First-principles data

[r2SCAN+D3(BJ)-ATM] TlAlPAs (R3m): harmonic mean of the directional hole effective masses = 0.102 m_0
[DFT (PBEsol)] V4SiS8 (F-43m): theoretical band gap E_g = 0.0 eV
[SevenNet-l3i5 (machine-learned potential)] CoBiS (Pmn21, orthorhombic), +2.25% isotropic strain within the (010) plane (remark: without LO-TO splitting): highest Γ-point phonon frequency = 256 1/cm
[HSE06+D3(BJ)] Sn3S4Se2 (C2/m, monoclinic), -4.5% [010] uniaxial strain: theoretical band gap E_g = 1.1 eV